Simulation summary

- frankdicksonite (barium fluoride), under uniaxial strain of +3% in the [110] direction, other dimensions fixed: PBEsol mean distance to the closest neighbouring atom 2.679 angstrom, minimum first-shell coordination distance d_min of Ba 2.679 angstrom, distance from Ba to its farthest first-shell neighbor 2.715 angstrom